Simulation summary

DFT-r2SCAN predicts that orthorhombic ZnRu2YLa (space group Imm2) has a mean Bader basin volume V_Bader of La of 21.6 Å³, a mean Bader basin volume V_Bader of Y of 16.0 Å³, a mean Bader basin volume V_Bader of Ru of 24.0 Å³ and a mean Bader basin volume V_Bader of Zn of 17.6 Å³.